Computed values

formula, symmetry, method, remark, result
La4Ti3O12, R-3, DFT-r2SCAN, without LO-TO splitting, ω_max(Γ) 756 cm⁻¹
YClIBr, C2, rVV10, -, heat of formation -2.15 eV per atom
MgPt5P, P4/mmm, LDA+SOC, -, DOS near EF (about ±0.2 eV) 0.448 states/eV per atom
CaCuP, P63/mmc, DFT-r2SCAN, -, lowest q = 0 optical phonon frequency ν_opt (minus sign if imaginary) 101.9 cm⁻¹